transition-state theory on ωB97M-V//r2SCAN+rVV10 gives tetraisopropoxohafnium adsorbed on a full inhibitor layer of acetylacetone (enol) (bound by Hacac + NH2* → C5H7O2* + NH3; 3.4 per nm²) on amorphous Si3N4, surface groups: 4.3 NH2/nm² + 4.3 NH/nm² (cell footprint 1.16 nm²) (remark: not checked against measurements; crowded by its periodic images; one patch of a glass that a learned potential made; the slab has a lower form; with estimated vibrations) an Arrhenius E_des for intact molecular desorption at 250 °C of 1.46 eV, a base-10 logarithm of the rate constant for desorption of the intact molecule in s⁻¹ at 150 °C of 5.7, a base-10 logarithm of the rate constant for desorption of the intact molecule in s⁻¹ at 250 °C of 9.0 and a base-10 logarithm of the rate constant for desorption of the intact molecule in s⁻¹ at 350 °C of 11.3. transition-state theory on rev-vdW-DF2//r2SCAN+rVV10 predicts that ethanol adsorbed on a-TiO2 slab with 4.1 surface OH per nm² (cell footprint 1.46 nm²) (remark: not checked against measurements; one patch of a glass that a learned potential made) has an Arrhenius E_des for intact molecular desorption at 250 °C of 0.96 eV, a base-10 logarithm of the rate constant for desorption of the intact molecule in s⁻¹ at 150 °C of 6.2, a base-10 logarithm of the rate constant for desorption of the intact molecule in s⁻¹ at 250 °C of 8.4, a base-10 logarithm of the rate constant for desorption of the intact molecule in s⁻¹ at 350 °C of 9.9 and a base-10 logarithm of the rate constant for desorption of the intact molecule in s⁻¹ at 450 °C of 10.9. transition-state theory on optB88-vdW//r2SCAN+rVV10 gives GaCl3 adsorbed on a full inhibitor layer of (dimethylamino)trimethylsilane (bound by SiMe3(NMe2) → SiC5H14N* + ½ H2; 2.0 per nm²) on bare Mo(110) (1.54 nm² cell) (remark: not checked against measurements; with estimated vibrations) an Arrhenius E_des for intact molecular desorption at 250 °C of 1.97 eV, a base-10 logarithm of the rate constant for desorption of the intact molecule in s⁻¹ at 150 °C of -6.3, a base-10 logarithm of the rate constant for desorption of the intact molecule in s⁻¹ at 250 °C of -1.7 and a base-10 logarithm of the rate constant for desorption of the intact molecule in s⁻¹ at 350 °C of 1.3. transition-state theory on optB88-vdW//r2SCAN+rVV10 predicts that bis(tert-butylimido)bis(dimethylamido)molybdenum adsorbed on a full inhibitor layer of butylphosphonic acid (bound by BuPO3H2 + OH* → PC4H10O3* + H2O; 3.4 per nm²), less one molecule per cell, on a-SiO2 slab with 4.1 surface OH per nm² (cell footprint 1.45 nm²) (remark: not checked against measurements; one patch of a glass that a learned potential made; the slab has a lower form; with estimated vibrations) has an Arrhenius E_des for intact molecular desorption at 250 °C of 1.47 eV, a base-10 logarithm of the rate constant for desorption of the intact molecule in s⁻¹ at 150 °C of 2.2, a base-10 logarithm of the rate constant for desorption of the intact molecule in s⁻¹ at 250 °C of 5.6 and a base-10 logarithm of the rate constant for desorption of the intact molecule in s⁻¹ at 350 °C of 7.8. transition-state theory on rev-vdW-DF2//r2SCAN+rVV10 predicts that MoCl5 adsorbed on a full inhibitor layer of acetylacetone (enol) (bound by Hacac → C5H7O2* + ½ H2; 2.7 per nm²), less one molecule per cell, on Co (0001), bare (cell footprint 1.47 nm²) (remark: not checked against measurements; the inhibitors move aside, over an unknown barrier; with estimated vibrations) has an Arrhenius E_des for intact molecular desorption at 400 °C of 3.85 eV, a base-10 logarithm of the rate constant for desorption of the intact molecule in s⁻¹ at 250 °C of -19.2, a base-10 logarithm of the rate constant for desorption of the intact molecule in s⁻¹ at 400 °C of -10.9 and a base-10 logarithm of the rate constant for desorption of the intact molecule in s⁻¹ at 550 °C of -5.7. transition-state theory on rev-vdW-DF2//r2SCAN+rVV10 gives bis(ethylcyclopentadienyl)ruthenium adsorbed on a full inhibitor layer of bis(dimethylamino)dimethylsilane (bound by SiMe2(NMe2)2 → SiC6H17N2* + ½ H2; 1.9 per nm²), less one molecule per cell, on Ru (0001), bare (cell footprint 1.57 nm²) (remark: not checked against measurements; with estimated vibrations) an Arrhenius E_des for intact molecular desorption at 250 °C of 0.89 eV, a base-10 logarithm of the rate constant for desorption of the intact molecule in s⁻¹ at 150 °C of 7.6, a base-10 logarithm of the rate constant for desorption of the intact molecule in s⁻¹ at 250 °C of 9.7 and a base-10 logarithm of the rate constant for desorption of the intact molecule in s⁻¹ at 350 °C of 11.0. transition-state theory on optB88-vdW//r2SCAN+rVV10 predicts that trimethylaluminium adsorbed on a full inhibitor layer of (dimethylamino)trimethylsilane (bound by SiMe3(NMe2) + H* → SiC3H9* + C2H7N; 2.7 per nm²) on a-Al2O3 slab with 7.2 surface OH per nm² (cell footprint 1.11 nm²) (remark: not checked against measurements; one patch of a glass that a learned potential made; the slab has a lower form; with estimated vibrations) has an Arrhenius E_des for intact molecular desorption at 250 °C of 0.86 eV, a base-10 logarithm of the rate constant for desorption of the intact molecule in s⁻¹ at 150 °C of 9.3, a base-10 logarithm of the rate constant for desorption of the intact molecule in s⁻¹ at 250 °C of 11.3 and a base-10 logarithm of the rate constant for desorption of the intact molecule in s⁻¹ at 350 °C of 12.6. transition-state theory on optB88-vdW//r2SCAN+rVV10 gives (cyclopentadienyl)tris(dimethylamido)hafnium adsorbed on a full inhibitor layer of trimethylamine (bound by NMe3 → C3H8N* + ½ H2; 3.4 per nm²) on W (110), bare (cell footprint 1.48 nm²) (remark: not checked against measurements; with estimated vibrations) an Arrhenius E_des for intact molecular desorption at 250 °C of 0.76 eV, a base-10 logarithm of the rate constant for desorption of the intact molecule in s⁻¹ at 150 °C of 10.0, a base-10 logarithm of the rate constant for desorption of the intact molecule in s⁻¹ at 250 °C of 11.8 and a base-10 logarithm of the rate constant for desorption of the intact molecule in s⁻¹ at 350 °C of 12.9. transition-state theory on r2SCAN+rVV10 predicts that WF6 adsorbed on disordered RuO2 layer on Ru(0001), with 3.8 OH per nm² (a model of ruthenium's native oxide) (1.57 nm² cell) (remark: not checked against measurements; includes a rearrangement of the surface; one patch of a glass that a learned potential made) has an Arrhenius E_des for intact molecular desorption at 250 °C of 1.23 eV, a log10 of the prefactor of molecular desorption in s⁻¹ at 250 °C of 17.5, a base-10 logarithm of the rate constant for desorption of the intact molecule in s⁻¹ at 150 °C of 2.8, a base-10 logarithm of the rate constant for desorption of the intact molecule in s⁻¹ at 250 °C of 5.6, a base-10 logarithm of the rate constant for desorption of the intact molecule in s⁻¹ at 350 °C of 7.5 and a base-10 logarithm of the rate constant for desorption of the intact molecule in s⁻¹ at 450 °C of 8.9. transition-state theory on r2SCAN+rVV10 predicts that bis(ethylcyclopentadienyl)ruthenium adsorbed on a full inhibitor layer of aniline (bound by aniline + OH* → C6H6N* + H2O; 4.2 per nm²), less one molecule per cell, on amorphous HfO2 with 6.7 OH per nm² (1.19 nm² cell) (remark: not checked against measurements; one patch of a glass that a learned potential made; with estimated vibrations) has an Arrhenius E_des for intact molecular desorption at 250 °C of 0.68 eV, a log10 of the prefactor of molecular desorption in s⁻¹ at 250 °C of 18.2, a base-10 logarithm of the rate constant for desorption of the intact molecule in s⁻¹ at 150 °C of 10.1, a base-10 logarithm of the rate constant for desorption of the intact molecule in s⁻¹ at 250 °C of 11.7 and a base-10 logarithm of the rate constant for desorption of the intact molecule in s⁻¹ at 350 °C of 12.7. transition-state theory on r2SCAN+rVV10 gives MoO2Cl2 adsorbed on a full inhibitor layer of acetic acid (bound by AcOH + OH* → C2H3O2* + H2O; 3.9 per nm²), less one molecule per cell, on a-Ta2O5 slab with 4.7 surface OH per nm² (cell footprint 1.27 nm²) (remark: not checked against measurements; one patch of a glass that a learned potential made; the slab has a lower form; with estimated vibrations) an Arrhenius E_des for intact molecular desorption at 400 °C of 1.80 eV, a log10 of the prefactor of molecular desorption in s⁻¹ at 400 °C of 18.8, a base-10 logarithm of the rate constant for desorption of the intact molecule in s⁻¹ at 250 °C of 1.4, a base-10 logarithm of the rate constant for desorption of the intact molecule in s⁻¹ at 400 °C of 5.3 and a base-10 logarithm of the rate constant for desorption of the intact molecule in s⁻¹ at 550 °C of 7.8. transition-state theory on r2SCAN+rVV10 gives MoCl5 adsorbed on a full inhibitor layer of methanethiol (bound by MeSH → CH3S* + ½ H2; 6.2 per nm²) on clean (100) surface of TiN (cell footprint 1.78 nm²) (remark: not checked against measurements; it binds more strongly between the inhibitors; its electronic state is in doubt; the adsorbed precursor is ionized, so this holds only at about one per cell; with estimated vibrations) an Arrhenius E_des for intact molecular desorption at 400 °C of 1.42 eV, a log10 of the prefactor of molecular desorption in s⁻¹ at 400 °C of 16.8, a base-10 logarithm of the rate constant for desorption of the intact molecule in s⁻¹ at 250 °C of 3.1, a base-10 logarithm of the rate constant for desorption of the intact molecule in s⁻¹ at 400 °C of 6.2 and a base-10 logarithm of the rate constant for desorption of the intact molecule in s⁻¹ at 550 °C of 8.1. transition-state theory on r2SCAN+rVV10 gives AlCl3 adsorbed on a full inhibitor layer of butanethiol (bound by BuSH → C4H9S* + ½ H2; 6.1 per nm²), less one molecule per cell, on Cu (111), bare (cell footprint 1.48 nm²) (remark: not checked against measurements; the adsorbed precursor has a lower state, perhaps behind a barrier; with estimated vibrations) an Arrhenius E_des for intact molecular desorption at 250 °C of 0.47 eV, a log10 of the prefactor of molecular desorption in s⁻¹ at 250 °C of 16.1, a base-10 logarithm of the rate constant for desorption of the intact molecule in s⁻¹ at 150 °C of 10.5, a base-10 logarithm of the rate constant for desorption of the intact molecule in s⁻¹ at 250 °C of 11.6 and a base-10 logarithm of the rate constant for desorption of the intact molecule in s⁻¹ at 350 °C of 12.3. transition-state theory on optB88-vdW//r2SCAN+rVV10 predicts that MoO2Cl2 adsorbed on a full inhibitor layer of butanal (bound by butanal + H* → C4H9O*; 3.0 per nm²), less one molecule per cell, on hydroxylated monoclinic ZrO2(-111), with 4.5 bridging OH per nm² (1.33 nm² cell) (remark: not checked against measurements; with estimated vibrations) has an Arrhenius E_des for intact molecular desorption at 400 °C of 2.03 eV, a base-10 logarithm of the rate constant for desorption of the intact molecule in s⁻¹ at 250 °C of -0.9, a base-10 logarithm of the rate constant for desorption of the intact molecule in s⁻¹ at 400 °C of 3.5 and a base-10 logarithm of the rate constant for desorption of the intact molecule in s⁻¹ at 550 °C of 6.2. transition-state theory on r2SCAN+rVV10 gives tricarbonyl(trimethylenemethane)ruthenium adsorbed on a full inhibitor layer of ethanol (bound by EtOH → C2H5O* + ½ H2; 4.2 per nm²), less one molecule per cell, on Pt (111), bare (cell footprint 1.67 nm²) (remark: not checked against measurements; with estimated vibrations) an Arrhenius E_des for intact molecular desorption at 250 °C of 0.67 eV, a log10 of the prefactor of molecular desorption in s⁻¹ at 250 °C of 17.6, a base-10 logarithm of the rate constant for desorption of the intact molecule in s⁻¹ at 150 °C of 9.6, a base-10 logarithm of the rate constant for desorption of the intact molecule in s⁻¹ at 250 °C of 11.1 and a base-10 logarithm of the rate constant for desorption of the intact molecule in s⁻¹ at 350 °C of 12.1. transition-state theory on rev-vdW-DF2//r2SCAN+rVV10 predicts that dicarbonyl(methylcyclopentadienyl)(nitrosyl)molybdenum adsorbed on bare C54-phase TiSi2(001) (cell footprint 1.57 nm²) (remark: not checked against measurements; the adsorbed molecule has a nearly broken bond; the slab has a lower form) has an Arrhenius E_des for intact molecular desorption at 250 °C of 4.20 eV, a base-10 logarithm of the rate constant for desorption of the intact molecule in s⁻¹ at 150 °C of -27.9, a base-10 logarithm of the rate constant for desorption of the intact molecule in s⁻¹ at 250 °C of -18.3, a base-10 logarithm of the rate constant for desorption of the intact molecule in s⁻¹ at 350 °C of -11.8 and a base-10 logarithm of the rate constant for desorption of the intact molecule in s⁻¹ at 450 °C of -7.2.